Computed values

A sheet of Mo2S3Se (+1% biaxial strain in its plane) was studied in HSE06@PBE, where its theoretical Eg (direct) equals 2.150 eV.

Cu2WS2Se2 (space group No. 42) (at 4 GPa) was studied in HSEsol, where its theoretical Eg (direct) equals 1.901 eV.

Within HSE06@PBE, ordered Cd0.5Zn0.5Cl2 (space group No. 12) is found to have a theoretical Eg (direct) of 5.183 eV.

MgScGaO4 (space group No. 160) was studied in mBJ, where its theoretical Eg (direct) equals 5.428 eV.